Q: What does r2SCAN meta-GGA give for an O atom (bonded to 2 In and 2 Zn; to 2 In and 1 Zn without the defect; 2.78 Å from the defect) at interstitial H (charge -1; as a hydroxyl; nearest metals Zn at 2.2 Å, In at 2.4 Å, In at 2.6 Å, Zn at 2.7 Å and Zn at 2.8 Å) in non-crystalline In–Ga–Zn oxide with [In]:[Ga]:[Zn] = 2:1:3 (remark: such values missed their lab check; a learned potential made the glass; it may ionize in a larger cell; metals trap two of the electrons, and in HSE06 such forms are almost never as stable as charge +1)?
A: The ¹⁷O C_Q is 2.97 MHz and the electric field gradient asymmetry parameter is 0.39.

Task: estimate the HSE06 on r2SCAN geometries result for an O atom (bonded to 1 Ga and 2 Zn; 3.77 Å from the defect) at interstitial H (charge -1; as a hydroxyl; nearest metals Ga at 2.2 Å, Ga at 2.2 Å, Zn at 2.4 Å, Ga at 2.9 Å and Ga at 3.1 Å) in amorphous ternary oxide containing gallium and zinc in a mole ratio of 2 to 1 (remark: such values missed their lab check; a learned potential made the glass; metals trap two of the electrons).
Answer: ¹⁷O C_Q 4.83 MHz

Q: What does LAK on r2SCAN geometries give for an O atom (bonded to 1 In and 2 Ga at 1.82 to 2.52 Å) in amorphous In-Ga oxide (In:Ga = 1:5) (defect-free, quenched sample 5) (remark: such values missed their lab check; a learned potential made the glass; the sign means little, as η is near 1)?
A: The ¹⁷O C_Q is 5.18 MHz.

Task: estimate the r2SCAN with semicore states result for an O atom (bonded to 2 In and 1 Ga at 1.87 to 2.15 Å) in amorphous ternary oxide containing indium and gallium in a mole ratio of 2 to 1 (pristine, quenched model 3) (remark: such values missed their lab check; a learned potential made the glass).
Answer: ¹⁷O C_Q 4.77 MHz